Calculated properties

Calculations on Ba2TlInBr5Cl in P1 with MGGAC yield a theoretical smallest direct gap of 4.033 eV.